Calculated properties

[DFT-r2SCAN] V2W3Mo3 (space group Immm): elastic constant (C11) = 480 GPa, elastic constant (C12) = 176 GPa, elastic constant (C13) = 167 GPa, elastic constant (C22) = 416 GPa, elastic constant (C23) = 223 GPa, elastic constant (C33) = 412 GPa
[DFT-HSE06] Cu2SnCl6 (space group R-3): computed least direct gap = 2.06 eV, computed band gap with spin-orbit coupling = 2.00 eV, computed least direct gap with spin-orbit coupling = 2.00 eV
[DFT-r2SCAN] LiSr2AgO4 (space group P4/mmm): electron mass (in the ab plane) = 0.76 m_e, electron mass (along c) = 5.5 m_e
[DFT-r2SCAN] Dy5Tl3 (space group I4/mcm): unscreened plasma energy of free electrons = 1.38 eV, lowest plasmon = 11.77 eV, plasmonic quality −ε1/ε2 at 633 nm = 0.30, sunlight absorbed by an opaque piece = 47 %, daylight through a 10 nm film = 44 %, width of hyperbolic range = 0.00 eV
[r2SCAN+U] CrTi(PO4)3 (space group P1): mean Bader charge (Cr) = 2.31 e, mean Bader charge (Ti) = 2.53 e, mean Bader charge (P) = 3.91 e, mean Bader charge (O) = -1.38 e
[DFT-r2SCAN] HfCr2CP (space group Cmcm): magnetisation = 0.13 T, spin polarisation at Fermi level = -5 %
[DFT-r2SCAN] Ra2EuMoO6 (space group Fm-3m): site moments (Eu) = 6.33 μB, site moments (Mo) = 0.27 μB
[DFT-r2SCAN] RbLaTiO4 (space group P4/nmm): quadrupole coupling size (La) = 77.9 MHz, highest NQR line (La) = 16.7 MHz, field gradient Vzz (Ti) = 0.193 ×10²¹ V/m², field gradient's asymmetry (Ti) = 0.00, quadrupole coupling size (Ti) = 1.15 MHz, highest NQR line (Ti) = 0.247 MHz